Simulation summary

ordered HfS$_{0.5}$Se$_{1.5}$ in P3m1, #156, (0001) biaxial strain, ε = -1% | PBE+D3(BJ) | min. optical phonon freq. at Γ (imag. as negative) 24.29 cm⁻¹
ordered In$_{0.5}$Al$_{0.5}$P$_{0.5}$Sb$_{0.5}$ in Pmm2, #25, in the InGaPSb lattice | GGA-PBE | min. optical phonon freq. at Γ (imag. as negative) 65.12 cm⁻¹
TiSe$_2$, two-dimensional (2D) nanosheet | DFT-LDA | min. optical phonon freq. at Γ (imag. as negative) 139.2 cm⁻¹
SnHg$_2$NiLi$_4$ in R3m, #160 | GGA-PBEsol | min. optical phonon freq. at Γ (imag. as negative) 51.98 cm⁻¹
Ag$_3$Ni in P4/mmm, #123 | GGA-PBEsol | min. optical phonon freq. at Γ (imag. as negative) 95.10 cm⁻¹
Na4BaN2 in I41/amd | PET-MAD-S 1.6 (machine-learned potential) | min. optical phonon freq. at Γ (imag. as negative) -93.32 cm⁻¹
Si$_3$H in P-3m1, #164, (0001) biaxial strain, ε = +1% | DFT-LDA | min. optical phonon freq. at Γ (imag. as negative) 78.96 cm⁻¹
BiCsO$_2$ in R-3m, #166 | MACE-MPA-0 (machine-learned potential) | min. optical phonon freq. at Γ (imag. as negative) -95.61 cm⁻¹